At the r²SCAN level, Ba2PbTiO6 (Amm2) shows a K<sub>0</sub> of 114 GPa.
At the r2SCAN+rVV10 level, the (100) LiGeTaO<sub>5</sub> surface (P2<sub>1</sub>/c, no. 14) shows an ionisation energy of 6.6 eV.
In the lab, Li2S (fluorite, Fm-3m) shows a density of 1.63 g/cm³ (X-ray). At the r2SCAN+D4 level, Li2S (P63/mmc) shows a theoretical density of 1.65 g/cm^3 and a decomposition energy ΔE<sub>d</sub> (compound minus competing phases) of 186 meV atom⁻¹.
According to HSE06 with spin-orbit coupling, zinc-blende SnSi has a calculated band gap of 1.0 eV.
At the r²SCAN level, the (110) AuSi<sub>2</sub>As<sub>2</sub>P surface (Cmc2<sub>1</sub>, no. 36) shows a γ<sub>surf</sub> of 0.5 J m⁻².
At the Boltzmann equation in r2SCAN level, MnGe<sub>3</sub>O<sub>8</sub> (Cmmm, no. 65) (temperature: 300) shows an average frequency-normalised phonon linewidth at 300 K (Boltzmann transport, r2SCAN) of 0.84 % and an off-diagonal share of the lattice thermal conductivity at 300 K from r2SCAN Boltzmann transport of 1.30 %.
At the HSEsol level, CaCd<sub>3</sub>Ti<sub>2</sub>Sn<sub>2</sub>O<sub>12</sub> (P1, no. 1) shows a ΔE<sub>f</sub> of -2.2 eV atom⁻¹.
According to GGA-PBEsol, Zn4Zr3TiN8 (P3m1) has a G-modulus of 79 GPa and a Young modulus of 209 GPa.
According to r²SCAN, the (100) surface of LiIn2GaF6 (Fm-3m) has a γ<sub>surf</sub> of 0.2 J m⁻².
According to GGA-PBEsol, CaGe<sub>2</sub> (I4<sub>1</sub>/amd, no. 141) has a theoretical density of 4.48 g/cm^3, a decomposition energy ΔE<sub>d</sub> (compound minus competing phases) of 84 meV atom⁻¹ and a Fermi-level density of states of 0.34 per eV per atom.
According to r2SCAN+rVV10, skutterudite Ge<sub>3</sub>Ir<sub>2</sub>Se<sub>3</sub> has a G-modulus of 78 GPa and a Young modulus of 194 GPa.
According to linear response in r2SCAN, CaPd5 (P6/mmm) has a dimensionless e-ph coupling constant of 0.44.
According to r2SCAN+rVV10, RbTaS2 (P63/mmc) has a K<sub>0</sub> of 85 GPa.
At the r2SCAN, for the best-conducting or the mean polarisation level, WAl<sub>2</sub>C<sub>2</sub>O (R3m, no. 160) (remark: above a zero of ε1 at 0.39 eV that is too damped to count) shows a first plasmon energy E<sub>p</sub> (best-conducting or mean polarisation) of 7.68 eV.
According to r²SCAN, Sc4Rh3Ir (I4/mmm) has a K<sub>0</sub> of 158 GPa.
Experiment gives BP (zincblende, F-43m) an electronic permittivity of 8.6. According to r²SCAN, BP (R3m, no. 160) has a r2SCAN high-frequency relative permittivity of 8.76.